Calculated properties

Crystal & Case & Theory & Remark & Energy relative to 0.875 rutile TiO2 + 0.125 rutile GeO2 [meV per formula unit] \\
\hline
a (001) superlattice of rutile TiO2 and GeO2 & 7 and 1 cation planes in turn, stress-free & PBEsol & not checked against measurements & 28.4 \\